Calculated properties

| Formula | Symmetry | Functional | Volume [Å³ per atom] |
|---|---|---|---|
| Hg2GeTe4 | I-4 | r2SCAN+rVV10 | 32.6 |